Simulation summary

marrite (PbAgAsS$_3$), (001) facet, thickness t = 10.9 Å by rev-vdW-DF2 → electron affinity 4.00 eV
orthorhombic CoLaO$_3$ (100) (space group Pnma, #62), thickness t = 5.3 Å by GGA-PBEsol → electron affinity 4.27 eV
orthorhombic BaTeI (010) (space group Immm, #71), thickness t = 16.2 Å by PBEsol+D3(BJ) → electron affinity 3.67 eV
cubic Tl$_2$PdF$_6$ (110) (space group Fm$\bar{3}$m, #225), thickness t = 9.0 Å by HSE03 → electron affinity 4.83 eV